Simulation summary

| Formula | Symmetry | Case | Theory | Result |
|---|---|---|---|---|
| rock-salt vanadium monohydride | - | - | GGA-PBE | density of states within about 0.2 eV of the Fermi level 0.819 states/eV per atom; mean Fermi velocity 2.937 10⁵ m/s |
| silver lanthanum tungstate (LaAgW2O8) | C2/m, monoclinic | biaxial ε∥ = -3%, (001) plane | PET-OMAD-S (machine-learned potential) | volume 14 Å³/atom |